First-principles data

| formula | symmetry | system | functional | remark | result |
|---|---|---|---|---|---|
| Ir | Fm-3m | C-N interstitial pair, pair at 4.19 Å in a cell of 108 lattice sites, no bridging host atoms, 6 Ir in the first shell of C, 4 in that of N | r²SCAN | - | change in the relaxation volume on pairing 0.0 Å³; largest displacement of a host atom 0.25 Å; Bader charge of C -0.61 e; shortest C-Ir distance 2.03 Å; Bader charge of N -0.85 e; shortest N-Ir distance 1.91 Å |
| reactant complex of the gas-phase reaction Si(CH3)3(N(CH3)2) + Si(OH)(NH2)3 → Si(CH3)3(OSi(NH2)3) + HN(CH3)2 | - | singlet; second reactant: a molecular model of a silanol on nitride; surface modeled: silicon nitride | ωB97X-D3(BJ) | - | entropy at 298 K and 1 bar relative to the separated reactants -183.2 J/(mol K); total Hirshfeld charge on the first reactant's atoms 0.09 e |
| third transition state of the Si-O bond rupture mechanism in the wet etching of SiO2 by aqueous HF2⁻ (cluster model Si(OH)3-OSi(OH)3) | - | 3 further explicit waters, etchant at 1 mol/L, associative path; at this point: Si-O breaks | ωB97M-V/SMD//B3LYP-D4 | - | Si-O Wiberg bond order (bond to the leaving group) 0.20; intrinsic atomic orbital charge on the central Si 1.96 e; intrinsic atomic orbital charge on the leaving O -0.90 e |
| silicon dangling bond with two N neighbors and one O neighbor, near the interface between Si(001) and Si4O5N2 | - | 1.9 Å into the amorphous Si4O5N2 from interface 1, total charge 0, reaction: Si• + H2O → Si-OH + H | r²SCAN | one path at one site in one model; an end point may not be fully relaxed; more than one step, with one saddle converged; not checked against measurements | energy of the transition state relative to the neutral dangling bond alone and H2O in the gas 0.12 eV |
| gas-phase dissociative electron attachment e⁻ + MoCpF2 → MoCpF⁻ + F | - | - | B2GP-PLYP-D3(BJ)//ωB97X-D3(BJ) | not checked against measurements; a ground state's spin is unsure; spin-contaminated | thermochemical threshold energy at 0 K 4.09 eV |
| gaseous AlH2(OtBu) | - | name: (tert-butoxo)dihydridoaluminium | B2GP-PLYP-D3(BJ)//ωB97X-D3(BJ) | not checked against measurements; the ion is at best metastable | adiabatic electron affinity 0.02 eV; anion vertical detachment energy 0.85 eV |
| α-TeO2 | - | substitutional P impurity at the Te site (P(Te)), each chemical potential set to the energy per atom of the pure element | rev-vdW-DF2 with HSE06 band edges | not checked against measurements | formation energy with Fermi level in mid gap -2.04 eV; most stable charge with Fermi level in mid gap 1 e |
| otherwise hydrogen-terminated silicon (001)-2×1 surface in which the first atom shares its dimer with one arsenic atom | - | reaction Cl* + H* → HCl(g) (recombinative desorption) at neighbouring atoms of two dimers in one row (Si-Cl and Si-H), no hydrogen adsorbed on arsenic, 2.36 nm^2 supercell | r2SCAN+rVV10 | - | zero-point correction to the reaction energy (to the separated products) -0.08 eV |
| Cr_i (intralayer) in free-standing monolayer 2H-WS2 | - | - | HSE06 | the same atoms are lower as another defect; a hybrid suits the metal reservoir poorly; not checked against measurements | formation energy when neutral (from bcc Cr) 5.36 eV |
| Ti | P63/mmc | randomly distributed Si_Ti substitutional defects, 3.1 defects per 100 lattice sites | PBEsol | - | typical distance from Si to the nearest Si 3.98 Å; typical distance from Si to the nearest Ti 2.73 Å; typical distance from Ti to the nearest Ti 2.80 Å |
| NbCl5 adsorbed on Si(100)-(2×1), with one Cl on each dimer atom | - | coverage 0.85 per nm², intact | r2SCAN+rVV10 | - | net Bader charge on the adsorbate -0.01 e; vacuum level shift on adsorption -0.04 eV |
| substitutional W on an Ga site with added H near the amorphous Al2O3/amorphous InGaZnO4 interface | - | 0.5 Å deep in a-InGaZnO4, measured from interface 1 | HSE06 | one site in one model | net spin moment (charge state +2) 0.00 μB |
| amorphous Si3N4 surface with 4.3 NH2 nm⁻² and 4.3 NH nm⁻² | - | reaction [C2H3O2]* + Hf(MeCp)2Me2 → Me* + [C2H3O2]Hf(MeCp)2Me (Hf(MeCp)2Me2 = dimethylbis(methylcyclopentadienyl)hafnium) at a full inhibitor layer of acetic acid (bound by AcOH + NH2* → C2H3O2* + NH3; 4.3 per nm²), supercell area 1.16 nm², p_gas = 10 Pa | transition-state theory on rev-vdW-DF2//r2SCAN+rVV10 | not checked against measurements; an unconfirmed saddle; its edge-sharing tetrahedra may be unusually reactive; one patch of a glass that a learned potential made; the slab has a lower form; with estimated vibrations | Arrhenius activation energy of the reaction from the adsorbed state (250 °C) 2.47 eV; log10 of the rate constant of the reaction from the adsorbed state in s⁻¹ (250 °C) -12.6; log10 of the reverse rate constant in s⁻¹ (250 °C) -18.0; log10 of the reaction probability per collision (250 °C) -24.0 |
| polar orthorhombic (Pca21) Hf0.5Zr0.5O2 with Mg on 3.12% of the cation sites and compensating vacancies on 1.56% of the O sites | - | (001) film at -3% biaxial strain, one quasi-random Zr16Hf15MgO63 cell, single domain, axis 1 the long one and 3 along the polarization as counted from fluorite | LDA | not checked against measurements | piezoelectric constant e31 0.22 C/m²; piezoelectric constant e32 -1.86 C/m²; piezoelectric constant e15 0.17 C/m²; piezoelectric constant e24 1.05 C/m² |
| Mo(110) (clean surface) | - | Cl atom (bonded to Ta, and to Mo of the surface; one of 2 alike) of intact adsorbed TaCl5, surface coverage 0.89 nm⁻² | r2SCAN ΔSCF on r2SCAN+rVV10 geometries | its lab check passed, but had no case like this; at best metastable, as a reacted form is lower | core-level Cl 2p3/2 binding energy (from the Fermi level, calibrated to one measured line) 198.89 eV |
| gaseous EtCp | - | name: ethylcyclopentadienyl radical | ωB97M-V//ωB97X-D3(BJ) | spin-contaminated | C 2p share of the orbital emptied by vertical ionization 94 %; H 1s share of the orbital emptied by vertical ionization 5 %; root-mean-square radius of the orbital emptied by vertical ionization 1.8 Å |
| low-density amorphous InGaZnO4 (5.53 g/cm³) | - | 12 O atoms (those within 4 Å of the defect) at an O vacancy holding one H (charge -1; as H on metal; the missing O was bonded to 3 In and 1 Zn; nearest metals In at 1.7 Å, Zn at 2.0 Å, In at 2.5 Å, In at 2.7 Å and In at 2.8 Å) | r²SCAN | not checked against measurements; a learned potential made the glass; it may ionize in a larger cell; metals trap two of the electrons, and in HSE06 such forms are almost never as stable as charge +1; without the cell's charged background, about 0.2 eV higher per unit of positive charge | mean initial-state O 1s binding-energy shift (relative to the same atoms without the defect) -0.19 eV |
| F atom adsorbed on the amorphous Ta2O5 surface at 4.7 OH/nm² | - | coverage of 0.79 nm⁻² | HSE06-D3//r2SCAN+rVV10 | not checked against measurements; one small patch, and a learned potential made the glass; the surface is metastable, as it has a lower form | adsorption energy (negative if bound) -2.10 eV; adsorption energy (against half a free F2 molecule) -1.33 eV |
| gas-phase reaction GaBr3 + H2S → GaBr2(SH) + HBr | - | - | ωB97M-V//PBE0-D3(BJ) | not checked against measurements | reaction enthalpy at 298 K 28.2 kJ/mol; Gibbs energy of reaction at 298 K and 1 bar 26 kJ/mol; Gibbs energy of reaction at 500 K and 1 bar 24 kJ/mol; Gibbs energy of reaction at 700 K and 1 bar 22 kJ/mol |
| reaction TiH(N(CH3)2)2Cl* + H* → Ti(N(CH3)2)2Cl* + H2* on Al-terminated γ-TiAl(110) | - | - | r2SCAN+rVV10//rev-vdW-DF2 | this method puts whole depositions too far uphill; the slab's lower magnetic state isn't used | reaction energy (each species adsorbed separately) 1.11 eV |
| SiF2 on W(110) | - | - | optB88-vdW//rev-vdW-DF2 | the same calculation in rev-vdW-DF2 missed its lab check on binding energies | harmonic free energy of adsorption at 10 Pa (200 °C) -1.12 eV; harmonic free energy of adsorption at 10 Pa (300 °C) -0.87 eV; harmonic free energy of adsorption at 10 Pa (400 °C) -0.62 eV |
| amorphous indium gallium zinc oxide with an atomic ratio of In:Ga:Zn = 5:1:3 | - | O atom (bonded to 2 In, 1 Ga and 1 Zn; 3.73 Å from the defect) at an O vacancy (charge +2; the missing O was bonded to 3 In; nearest metals In at 2.1 Å, In at 2.4 Å, In at 2.5 Å, Ga at 3.1 Å and Zn at 3.5 Å) | r²SCAN | not checked against measurements; a learned potential made the glass; without the cell's charged background, about 0.2 eV higher per unit of positive charge; with the core hole its sign may differ | initial-state O 1s binding-energy shift (relative to its element's mean in the defect-free film) 0.03 eV; initial-state O 1s binding-energy shift (relative to the same atom without the defect) 0.05 eV |
| breaking of the Si-Ge bond in a cluster model of SiGe, Si(GeH3)(OH)2-GeH3, on reaction with H2F3⁻ in the aqueous phase | - | extra explicit waters: 3, etchant: 1 M, mechanism: associative | B3LYP-D4/C-PCM | this method missed its lab check; ωB97M-V's barriers for Ge and SiGe are far above those from measured etch rates | Gibbs energy rise at 25 °C (between the two points that set ωB97M-V's barrier) 52.3 kJ/mol |
| o-phase Hf0.5Zr0.5O2 MIM stack (TiN(111) electrodes, O excess of 5.6 atoms nm⁻²) | - | O atom (bonded to 2 Hf at 2.11 to 2.27 Å and 2 Zr at 2.19 to 2.23 Å; 2.6 Å from the defect's centre; 4.1 Å into the orthorhombic Hf0.5Zr0.5O2 from the electrode's outer plane that the polarization points away from) at interstitial H (2.2 Å into the orthorhombic Hf0.5Zr0.5O2 from the electrode's outer plane that the polarization points away from) in a stack | r2SCAN ΔSCF | atoms' shifts narrowly missed their lab check; one small model of the interface; the oxide has a head-to-head domain wall; the oxide's binding energies are probably too high | core-level O 1s binding energy (from the Fermi level, calibrated to one measured line) 531.54 eV |
| α-quartz SiO2(0001) with 9.7 geminal silanols per nm² | - | etch step (*O)2SiF2 + COF2(g) → (*O)SiF3 + *OCOF (COF2 breaking the Si-O back bond), 1.44 nm² cell | rev-vdW-DF2//r2SCAN+rVV10 | not checked against measurements | adsorption energy before reaction (negative if bound) -0.35 eV; reaction energy (from the separated reactants to the product) 0.79 eV |
| gas-phase reaction SeBr2 + NH3 → SeBr(NH2) + HBr | - | - | transition-state theory on PBE0-D3(BJ) | not checked against measurements; the saddle lies below the separated products; the barrier from the reactants' complex may be much higher | log10 of the rate per molecule in s⁻¹ under 100 Pa of the co-reactant (200 °C) -0.2; log10 of the rate per molecule in s⁻¹ under 100 Pa of the co-reactant (300 °C) 0.2; log10 of the rate per molecule in s⁻¹ under 100 Pa of the co-reactant (400 °C) 0.5 |
| Ni adatom on freestanding 1H-MoS2 (monolayer, ε = 4% biaxial tension) with one S vacancy on each side, nearest to each other | - | - | RPBE on r2SCAN+rVV10 geometries | not checked against measurements; assumes that the spin changes freely; leaving the opening costs more | barrier to pass through the sheet from where it lands 0.67 eV |
| amorphous InGaO_x (In/Ga = 1/1) | - | Ga atom (bonded to 4 O; 3.84 Å from the defect) at interstitial H (charge -1; as H on metal; nearest metals In at 1.9 Å, In at 2.3 Å, In at 2.7 Å, In at 3.2 Å and Ga at 3.4 Å) | HSE06 on r2SCAN geometries | such values missed their lab check; a learned potential made the glass; usually not the lowest form at this charge | quadrupole coupling C_Q of ⁷¹Ga 16.0 MHz |
| amorphous indium gallium zinc oxide with an atomic ratio of In:Ga:Zn = 3:1:2 | - | O atom (neighbours Zn at 1.92 Å (which has 4 O), Zn at 1.92 Å (4 O), In at 2.13 Å (6 O); 2.59 Å from the defect) with the most spin in its sphere at interstitial H (charge 0; as H on metal; nearest metals Zn at 1.7 Å, Zn at 1.8 Å, Zn at 3.0 Å, In at 3.6 Å and In at 3.7 Å) | LAK on r2SCAN geometries | a learned potential made the glass; the structure isn't a minimum in HSE06; this form is never the stable one in HSE06 | isotropic ¹⁷O hyperfine coupling -39.0 MHz; principal ¹⁷O hyperfine value (smallest in size) -8.0 MHz; principal ¹⁷O hyperfine value (middle in size) -8.0 MHz; principal ¹⁷O hyperfine value (largest in size) -101 MHz |
| AlN (aluminum nitride) | P63mc | cleavage along a (10-10) plane doped with Sc at Al sites, wurtzite-type, Sc sheet concentration 1.62 nm⁻², i.e. 1 per 4 (1×1) cells of the plane, no net charge, original interplanar gap of 1.79 Å at the cut, each half ending in Al and N, Sc at the surface following cleavage and relaxation | r²SCAN | may depend on the slab's thickness; may be a surface state | depth of the highest filled level below the vacuum level (of the face with Sc) 4.91 eV |
| cyclo-[CH(CH2CH3)CH2CH2CH2CH2] on Al-terminated RuAl(100) | - | - | detailed balance with unit sticking on rev-vdW-DF2 | this method missed its lab check on binding energies | log10 of the desorption rate constant in s⁻¹ (200 °C) 11.0; log10 of the desorption rate constant in s⁻¹ (300 °C) 11.9; log10 of the desorption rate constant in s⁻¹ (400 °C) 12.5 |
| pseudomorphic Pt on bare θ-TaN(0001), ending in Ta | - | - | rev-vdW-DF2 | the same calculation in r2SCAN+rVV10 missed its lab check on wetting | energy per atom to add monolayer 1 from the unstrained bulk metal (negative if it wets) -1.47 eV; energy per atom to add monolayer 2 from the unstrained bulk metal 0.11 eV; energy per atom to add monolayer 3 from the unstrained bulk metal 0.28 eV; change in surface energy from the first monolayer, against the bulk metal -3.16 J/m² |